Task: estimate the rev-vdW-DF2 result for Cp adsorbed on Al/Ni-terminated NiAl(110) precovered with 3.7 I per nm² (1.64 nm² cell).
Answer: shortest C–Ni bond length between adsorbate and surface 2.14 Å, shortest C–Al bond length between adsorbate and surface 2.13 Å and longest carbon-carbon bond length in the adsorbate 1.48 Å

Task: estimate the ωB97M-V//ωB97X-D3(BJ) result for the reaction GaF<sub>3</sub>(CO)(g) + e⁻ → GaF<sub>2</sub>(CO)(g) + F⁻(g) (remark: not checked against measurements).
Answer: thermodynamic threshold energy at 0 K 2.02 eV

Task: estimate the transition-state theory on ωB97M-V//r2SCAN+rVV10 result for the reaction Ge2H6(g) → GeH3* + GeH3* (dissociative adsorption; GeH3 goes to the Si atom and GeH3 to the Ge atom) at the two atoms of one dimer (bare Si and bare Ge) on hydrogen-passivated (2×1) reconstruction of the silicon (001) surface, outside the reaction site (2.36 nm² cell) (remark: r2SCAN+rVV10 missed its lab check on barriers; a lower path may exist).
Answer: log10 of the rate in s⁻¹ per unoccupied site for gas-phase reactant at 1 Torr crossing the barrier at 400 °C -0.7, log10 of the rate in s⁻¹ per unoccupied site for gas-phase reactant at 1 Torr crossing the barrier at 600 °C -0.1, log10 of the rate in s⁻¹ per unoccupied site for gas-phase reactant at 1 Torr crossing the barrier at 800 °C 0.4, log10 of the rate in s⁻¹ per unoccupied site for gas-phase reactant at 1 Torr crossing the barrier at 1000 °C 0.7, common logarithm of the rate constant in s⁻¹ for the adsorbed reactant to cross the barrier at 400 °C 6.0 and common logarithm of the rate constant in s⁻¹ for the adsorbed reactant to cross the barrier at 600 °C 7.5

Task: estimate the r2SCAN result for an O atom (bonded to 1 In, 1 Ga and 1 Zn; 3.60 Å from the defect) at an O vacancy (charge 0; the missing O was bonded to 2 In and 1 Zn; nearest metals Zn at 1.7 Å, In at 1.8 Å, In at 2.3 Å, Ga at 3.2 Å and Ga at 3.2 Å) in amorphous InGaZnO<sub>4</sub> cooled from the melt at 270 K/ps (remark: not checked against measurements; a learned potential made the glass; with the core hole its sign may differ).
Answer: O 1s binding energy shift without final-state effects, relative to the O average in the defect-free film -0.19 eV and initial-state chemical shift of the O 1s XPS binding energy from the same atom's defect-free value 0.06 eV

Q: What does RPBE//r2SCAN+rVV10 give for the reaction 1/2 H2(g) → H(surface) on Ru(0001) slab, initially bare, with H surface coverage of 7.9 atoms per square nanometre (0.76 nm² cell) (remark: r2SCAN+rVV10 missed its lab check)?
A: The cumulative average reaction energy up to this coverage, starting from zero is -0.43 eV and the mean energy change of the reaction on going from 5.3 nm⁻² to this coverage is -0.40 eV.

Q: What does r2SCAN+rVV10 with PBEsol's Born charges and ε∞ give for hafnium-alloyed rutile TiO<sub>2</sub> containing 3 Hf in place of Ti per 8 formula units (one quasi-random cell, stress-free, space group Imm2, the ideal rutile cell's axes a ≤ b, single domain at 0 K and fixed strain) (remark: this method missed its lab check; the cell is polar, so this may be a frozen ferroelectric's response; undoped rutile TiO2 comes out much too soft)?
A: The smallest eigenvalue of the static dielectric tensor is 41.5, the middle eigenvalue of the static dielectric tensor is 75.4 and the maximum principal static relative permittivity is 77.7.

Task: estimate the r2SCAN result for Si on Ni's site paired with one Ni vacancy in dinickel silicide (space group #62) (remark: not checked against measurements).
Answer: binding energy of the complex (Ni vacancy and Si on Ni's site, energy released on pairing) 0.27 eV

Task: estimate the B3LYP-D4/C-PCM result for the first transition state in the aqueous cleavage of the Si-O bond of Si(OH)3-OSi(OH)3 (a cluster model of SiO2) by water (helped by F⁻) (3 further explicit waters, etchant at 1 mol/L, associative path; at this point: Si-O forms and H transfer).
Answer: internuclear distance of the scissile Si–O bond to the leaving group 1.667 Å, absolute value of the imaginary frequency 429 cm^-1, silicon–oxygen separation along the forming bond 1.845 Å and angle between the forming bond and the leaving-group bond 86 degrees